Simulation summary

crystal	space group	case	theory	remark	result
gaseous SiHEt3	-	name: triethylsilane	binary-encounter-Bethe (BEB) theory on Hartree-Fock orbitals with an ωB97M-V threshold	this method missed its lab check	peak electron-impact total ionization cross section (TICS) 20.4 Å²
3R-MoS2	R3m	Ce on Mo's site	r2SCAN+rVV10	this charge state isn't settled	net atomic charge of Ce from Bader analysis, defect charge state 0 1.68 e
α-Al₂O₃	-	Ca atom occupying an Al lattice site neighboring a Si atom occupying an Al lattice site, charge +2, spin 1, about C1 symmetry, nucleus: Al with 6 O at 1.80 to 2.15 Å, 5.86 Å from the atom with the most spin	DD-PBE0 on HSE06 geometries	-	quadrupole coupling constant CQ(²⁷Al) -7.06 MHz; atomic spin population (Voronoi partitioning) -0.008 electrons
β-Ga2O3	C2/m	Al on Ga's site next to Be on Ga's site, charge 0, spin 1/2, on the Ga site with 4 O at a mean 1.84 Å and the Ga site with 6 O at a mean 2.00 Å, about C1 symmetry, nucleus: O with 1 Be at 1.60 Å and 2 Ga at 1.83 to 1.94 Å, 2.7 Å from the atom with the most spin, the higher in isotropic coupling's size of 2 such	DD-PBE0 on HSE06 geometries	-	a_iso(¹⁷O) -3.14 MHz; ¹⁷O anisotropic HFCC A_aniso (A∥ = A_iso + 2A_aniso) -3.84 MHz; ¹⁷O nuclear quadrupole coupling e²Qq/h 5.57 MHz; atomic spin population (Voronoi partitioning) 0.019 electrons
hexagonal GaN	-	Fe atom occupying a Ga lattice site neighboring a Ge atom occupying a Ga lattice site, charge 0, spin 2, about C1 symmetry, nucleus: Fe with 4 N at 2.02 to 2.10 Å, part of the defect and with the most spin	PBEsol on HSE06 geometries	transition-metal guests' couplings missed their lab check; the orbital term is left out, and may be large	A_iso(⁵⁷Fe) -11.2 MHz; ⁵⁷Fe dipolar hyperfine parameter A_dip (A∥ = A_iso + 2A_dip) 5.01 MHz
wurtzite AlN	P63mc	S on N's site next to Zn on Al's site, charge 0, atom: S with 3 Al at 2.18 to 2.23 Å and 1 Zn at 2.25 Å, part of the defect	r2SCAN ΔSCF	such values missed their lab check, which had only other elements	S 2p binding energy minus that of sulfur substituting for nitrogen in charge state +1 -0.85 eV; initial-state term of ΔEB(S 2p) (reference: S on the N site, defect charge +1) -0.79 eV; final-state component of the S 2p CLS (vs. S_N with q = +1) -0.06 eV
the gas-phase abstraction Ru(cymene)(chd) + CH3 → Ru(cyclo[C(CH(CH3)2)CHCHC(CH2)CHCH])(chd) + CH4	-	chd: 1,3-cyclohexadiene, cymene: p-cymene	transition-state theory with Eckart tunneling on PBE0-D3(BJ)//ωB97X-D3(BJ)	not checked against measurements	base-10 logarithm of the limiting high-pressure rate constant k∞ in cm³ molecule⁻¹ s⁻¹ at 100 °C -17.3; base-10 logarithm of the limiting high-pressure rate constant k∞ in cm³ molecule⁻¹ s⁻¹ at 200 °C -16.7; base-10 logarithm of the limiting high-pressure rate constant k∞ in cm³ molecule⁻¹ s⁻¹ at 300 °C -16.2; base-10 logarithm of the limiting high-pressure rate constant k∞ in cm³ molecule⁻¹ s⁻¹ at 400 °C -15.8
bare (111)-oriented copper surface	-	C atom (bonded to H, O and 2 C; C-O 1.42 Å, C-C 1.52 Å) of intact adsorbed Ti(OiPr)4, θ = 0.67 nm⁻²	PBEsol ΔSCF on r2SCAN+rVV10 geometries	its lab check passed, but had no case like this; the hole is probably overscreened in this small cell; a charge-transfer final state, so the main line may lie higher	BE(C 1s) relative to the Fermi edge with single-line experimental calibration 287.88 eV
inward migration of O at the CoSi₂(111) surface with Si termination	-	O coverage 10.1 nm⁻² (5 per cell), least strongly bound atom, lowest-energy subsurface site at depth ≤ 2.58 Å → lowest-energy site at depth 2.58–5.16 Å, others stay on the surface	RPBE on rescaled rev-vdW-DF2 geometries	not checked against measurements; the thin clean slab is slightly more stable with its upper planes slid; the layer reconstructs the surface, and other reconstructions may be lower; metastable, as a structure with a displaced host atom lies over 1 eV lower; the saddle leads to a state with a displaced host atom; not the effective barrier, as the route passes a lower minimum that would trap the atom	ETS − EIS without zero-point energy 0.80 eV
ordered Hf₀.₅Zr₀.₅O₂	Pc, No. 7	La atom occupying a Zr lattice site neighboring a Ti atom occupying a Hf lattice site, ordered phase of the alloy, minimum-energy defect configuration at each q	DFT-r2SCAN	not checked against measurements	relaxation volume (charge state -1, electron reservoir at the VBM) 10.0 Å³; relaxation volume at charge -1, Fermi level at the bottom of the conduction band 7.9 Å³; dΔE_f/dε for (001) in-plane biaxial strain (positive in tension), q = -1, εF = 0 at the VBM -175 meV/%; slope of defect formation energy vs. tensile strain, uniaxial stress along [100], charge -1, Fermi level at the valence band edge -28 meV/%
bare (111)-oriented platinum surface	-	ordered monolayer of the carboxylic acid C12H24O3 (R-COOH → RCOO* + ½ H2, R = 11-hydroxyundecyl)	BEEF-vdW on rev-vdW-DF2 geometries	this kind of calculation missed its lab check	packing density with the lowest energy per molecule among 3.75, 4.28 and 5 3.75 molecules/nm²
Si0.5Ge0.5(100)-(2×1), with one H on each dimer atom	-	band of the Hf-N stretch of N bonded to two C and Hf (mixed with the rock of CH3 bonded to C; 2 modes per cell) at the reacting site after the step Si-H* + Hf(NEtMe)4 → Si-Hf(NEtMe)3* + HNEtMe, 1.2 nm² cell	DFT-PBEsol	one random arrangement of the alloy; the product may have lower forms	harmonic freq. (intensity-weighted avg.) 571 cm⁻¹
bare Ge(100) p(2×2) surface with tilted dimers	-	O atom (bonded to C, and to Ge of the surface) of intact adsorbed acetone, θ = 0.78 nm⁻²	PBEsol ΔSCF on r2SCAN+rVV10 geometries	-	EB(O 1s) (adsorbate-free surface E_vac = 0, calibrated to one experimental line) 535.24 eV
single niobium adatom supported on monolayer HfS₂ in the 1T phase	-	-	rev-vdW-DF2	the same calculation in r2SCAN+rVV10 missed its lab check on metal adatoms	adsorption energy relative to the free atom (negative = bound) -5.222 eV
(001) SnF₄	-	reaction Sn* + 4 F* + 2 CF3COOH(g) → Sn vacancy + SnF2(CF3COO)2(g) + 2 HF(g) at a top Sn atom (originally bonded to 6 F), 1.65 nm² slab cell	r2SCAN+rVV10	this method missed its lab check on which materials etch	overall reaction energy per removed atom 4.22 eV
amorphous multicomponent oxide with In, Ga and Zn cations in a mole ratio of 1:1:2	-	Zn atom (bonded to 4 O; to 5 O without the defect; 3.64 Å from the defect) at an O vacancy with one H 3.7 Å away (charge -1; as H on metal; the missing O was bonded to 2 Ga and 1 Zn; the metals nearest to the vacant site are Zn at 1.4 Å, In at 1.9 Å, Zn at 2.3 Å, Ga at 3.0 Å and Zn at 3.3 Å)	LAK on r2SCAN geometries	such values missed their lab check; a learned potential made the glass; metals trap two of the electrons, and in HSE06 such forms are almost never as stable as charge +1	⁶⁷Zn quadrupole coupling constant (C_Q) -19.4 MHz
a-GaZnO (Ga:Zn = 1:2)	-	Zn atom (bonded to 4 O; 3.27 Å from the defect) at an O vacancy holding two H (charge 0; as two H on metals; the missing O was bonded to 1 Ga and 3 Zn; nearest metals Ga at 1.8 Å, Zn at 2.1 Å, Zn at 2.2 Å, Zn at 3.1 Å and Zn at 3.2 Å)	DFT-r2SCAN	not checked against measurements; a learned potential made the glass; includes a lasting rearrangement of the glass; with the core hole its sign may differ	initial-state Zn 1s core-level binding energy shift relative to the Zn average in the defect-free film 0.34 eV; initial-state zinc 1s core-electron binding energy minus that of the same atom without the defect 0.25 eV
monoclinic HfO₂(-111) hydroxylated to 2.3 bridged and 2.3 terminal OH groups/nm²	-	N atom (bonded to 2 C and Al) of intact adsorbed Al(NMe2)3, θ = 0.76 nm⁻²	PBEsol ΔSCF on r2SCAN+rVV10 geometries	its lab check passed, but had no case like this	EB(N 1s) (adsorbate-free surface E_vac = 0, calibrated to one experimental line) 402.31 eV
amorphous HfO₂ on single-layer WSe₂	-	O atom (bonded to 3 Hf at 2.09 to 2.19 Å; 3.1 Å from the defect's centre; 4.6 Å into the amorphous HfO2 from the interface) at an O vacancy (charge +2; 6.4 Å into the amorphous HfO2 from the interface) in a stack	r2SCAN ΔSCF on HSE06+D3(BJ) geometries	atoms' shifts narrowly missed their lab check; one small model of the interface; includes a wider rearrangement of the stack; an unsure alignment; atoms move off their sites; the defect has rebonded away from its first site	O 1s chemical shift relative to the same atom in the absence of the defect 0.74 eV
C at an interstitial site near the interface between (0001)-oriented 4H-SiC and its Al₂O₃ overlayer	-	Si-face (0001) 4H-SiC/a-Al₂O₃ interface 1, 3.1 Å on the Al₂O₃ side, bonded to 1 Al + 2 O in the +2 state and to 4 Al in the -4 state	DFT-HSE06	one site in one model	net spin polarization N↑ − N↓ in charge state 0 0.00 μB; d(C–O), shortest bond of the C atom, q = 0 1.268 Å; IAO charge of the C atom, charge state 0 -0.14 e
In3AlAs4	P-43m	interstitial Au, an ordered alloy	r2SCAN+rVV10 with HSE06 band edges	a lower state may be missing	highest stable charge q 1 e; minimum stable charge state 0.00 e
a-InGaO (In:Ga = 1:1)	-	O atom (neighbours Ga at 1.88 Å (which has 4 O), Ga at 1.95 Å (5 O), In at 2.09 Å (5 O)), non-defective cell, melt-quench realization 5	LAK ΔSCF on r2SCAN geometries	not checked against measurements; a learned potential made the glass	core-electron binding energy shift ΔCEBE of O 1s from the O mean in the defect-free film 0.56 eV
H₃PO₄-induced splitting of TaO(OH)₂-OTaO(OH)₂ (Ta₂O₅ model cluster) at its Ta–O bond under aqueous conditions	-	1 further explicit water, etchant at 1 mol/L, an alternative to the lowest path found, a path on which the metal first binds the new group	LC-ωPBE-D3(BJ)/SMD//B3LYP-D4	this method missed its lab check; the metal has fewer neighbors than in many solids, so may react far more easily than its film; the metal may hold too few waters; ωB97M-V's barriers on metals are below measured ones; forms with a further bridge, which can be much lower, were left out	Gibbs energy of activation at 25 °C taken as the largest increase from the reactants or any preceding minimum 69.3 kJ mol⁻¹
W in place of Al at the RuAl(110) / TiN(111) (N-terminated) coincidence interface	-	area per solute 1.64 nm², supercell with 13:21 surface cells, rotation angle 11.3°, in-plane strains in TiN of 1.7% and -1.2%	DFT-PBEsol	the same calculation in r2SCAN missed its lab check; an idealized interface, with no sites tried inside the TiN	Δ(2γ_int) per solute atom in the Rice-Wang model, solute on the RuAl fracture surface (negative = embrittling) -0.10 eV